Q: What does PET-OMAD-S (machine-learned potential) give for the (010) surface of Cs2Al2P2S (space group C2/m) (5.9 Å film)?
A: The surface energy per unit area is 0.50 J/m2.

Task: estimate the HSE06 hybrid DFT result for a neutral gallium-on-indium antisite defect (GaIn) (site 3 of 5) in In5Ga2P5As2 (space group Cm) (pure-element reservoirs, 42-atom supercell) (remark: doubtful: it includes the strain energy of another functional's geometry).
Answer: formation energy -0.22 eV

Task: estimate the r2SCAN meta-GGA result for the Zr4NbPd3(110) surface (space group P4/mmm) (12.0-Å-thick slab).
Answer: surface energy per unit area 1.66 J/m2

Task: estimate the rev-vdW-DF2 result for an atomically thin sheet of WMo2SSe5 (space group Cm) (2 ML).
Answer: direction-averaged hole mass m_h (harmonic mean) 1.428 m_0

Task: estimate the r2SCAN+D3(BJ)-ATM result for a neutral vacant platinum site (VPt) (site 1 of 2) in TiPt4S10 (space group P-3m1) (pure-element reservoirs, 45-atom supercell).
Answer: formation energy 5.33 eV

Task: estimate the r2SCAN meta-GGA result for a neutral vacant niobium site (VNb) (next to 1 Ge and 13 Nb) in Nb8Ge (space group Fmmm) (36-site supercell).
Answer: avg. 1NN radial relaxation around the defect (+ outward, − inward) -0.038 Å and max. displacement of host atoms 0.300 Å

Q: What does r2SCAN+SOC give for SrAu2Al2 (space group I4/mmm)?
A: The cell volume per atom is 21.3 Å³ per atom.

Task: estimate the r2SCAN+D4 result for a neutral Zn-on-Ga antisite (next to 2 N) in Zn3Ga2Si3N8 (space group Cmm2) (32-atom cell).
Answer: theoretical occupied-unoccupied gap 0.000 eV

Q: What does DFT-LDA give for the (001) surface of CaAs2 (space group Pnma) (20.7 Å film)?
A: The theoretical E_gap is 0.00 eV.

Q: What does AM05 give for a cadmium atom occupying an aluminum lattice site (CdAl) in CrFeCo4Al2 (space group R-3m) (25% Cd substitution)?
A: The density of electronic states g(E) within roughly 0.4 eV on either side of the Fermi level is 0.824 states/eV per atom, the spin polarization near E_F is 44.82 %, the net spin magnetisation per cell is 15.15 μB and the highest spin moment of any atom is 2.656 μB.

Task: estimate the r2SCAN meta-GGA result for the Sc2Rh4Pt2B(101) surface (space group I4/mmm) (9.2-Å-thick slab).
Answer: density of electronic states g(E) within roughly 0.2 eV on either side of the Fermi level 0.990 states/eV per atom

Task: estimate the MACE-MPA-0 (machine-learned potential) result for Ca4AuZn (space group P4/mmm).
Answer: G_H 16.17 GPa, Hill-averaged Young's modulus 40.25 GPa, second-order elastic constant C11 54.85 GPa, second-order elastic constant C12 14.40 GPa, second-order elastic constant C13 15.51 GPa and second-order elastic constant C33 38.75 GPa